First-principles data

formula & symmetry & theory & formation energy [eV per atom] & experimental value \\
\hline
CuO & C2/m, #12 & r²SCAN & -0.67 & CuO (C2/c): formation enthalpy = -157 kJ/mol, or -0.814 eV/atom (298 K) \\
CsAg2AuBr8 & P-1 & r2SCAN+rVV10 & -0.55 & - \\
ZrTiCu$_2$ & Fm$\bar{3}$m, #225 & r²SCAN & -0.10 & - \\
LiMgPdSn-type MnCoNiAl & - & r²SCAN & -0.50 & - \\
Ag$_3$In$_2$Ga & Cmcm, #63 & r²SCAN & 0.02 & - \\
CaEuAu$_2$Bi$_2$ & P3m1, #156 & r2SCAN+rVV10 & -0.79 & - \\
MoO3 & P63/m & r²SCAN & -2.02 & MoO3 (molybdite, Pnma): formation enthalpy = -745.2 kJ/mol (298 K) \\
LiRhSn4 & I4/mcm & r²SCAN & -0.32 & - \\
TlCrBr3 & Pm-3m & r2SCAN+U+rVV10 & -0.93 & - \\
RbAg(SeO4)2 & C2/m & r²SCAN & -0.77 & - \\
Fr$_2$HfS$_3$ & Cmcm, #63 & r2SCAN+rVV10 & -1.74 & - \\
KCu$_2$Mg$_2$V$_3$O$_{12}$ & C2/c, #15 & r2SCAN+U & -2.24 & - \\
Zn$_2$P$_4$O$_{12}$·8H$_2$O & P$\bar{1}$, #2 & r²SCAN & -1.55 & - \\
Mn2VSn & Fm-3m & r²SCAN & -0.18 & - \\
Cr$_3$B$_2$ & P4/mbm, #127 & r²SCAN & -0.31 & - \\
NaCuScCl$_5$ & C2/c, #15 & r²SCAN & -1.87 & - \\
SrIr & P6$_3$/mmc, #194 & r²SCAN & -0.36 & - \\
Ba$_2$CdGa$_7$ & P$\bar{4}$m2, #115 & r²SCAN & -0.48 & - \\
Ca$_3$Zn$_8$In$_3$ & Immm, #71 & r²SCAN & -0.31 & - \\
Ba6AmCl2F12 & P-6 & r²SCAN & -3.97 & - \\
CaNi5Sb3 & Cmcm & r²SCAN & -0.33 & - \\
Sr4Ca3Sn3N2 & Cmmm & r²SCAN & -0.85 & - \\
Ru$_5$Pt$_4$ & I4/mmm, #139 & r²SCAN & -0.02 & - \\
Pd$_8$Zn$_2$Se & P4/mmm, #123 & r²SCAN & -0.33 & - \\
Rh$_4$PdPt$_8$ & C2/m, #12 & r²SCAN & -0.02 & - \\
Sr$_3$Ag$_2$Ga$_7$ & R$\bar{3}$m, #166 & r²SCAN & -0.38 & - \\
Ca$_2$YSe$_3$ & Immm, #71 & r2SCAN+rVV10 & -2.22 & - \\
ZrCu$_3$Ge$_2$ & C2/m, #12 & r²SCAN & -0.28 & - \\
Y2ZrPt9 & P4/mmm & r²SCAN & -1.09 & - \\
RbCdVCl$_6$ & C2, #5 & r2SCAN+U+rVV10 & -1.62 & - \\
ZrVO$_4$F & C2/m, #12 & r²SCAN & -3.19 & - \\
Cu$_2$MoO$_4$ & Fddd, #70 & r²SCAN & -1.36 & - \\